{"compound": "wurtzite GaN", "space_group": "P63mc", "system": "Ge on Ga's site next to a vacancy of Ga, charge -1, spin 1/2, about Cs symmetry, nucleus: Ga with 4 N at 1.92 to 1.98 Å, 1.92 Å from the atom with the most spin, mean of 2 alike", "method": "DD-PBE0 on HSE06 geometries", "remark": "the isotropic part lacks core polarization", "isotropic hf interaction constant a of ⁶⁹Ga [MHz]": -91.5, "b(⁶⁹Ga) (axial hf term, A∥ = a + 2b) [MHz]": 0.84}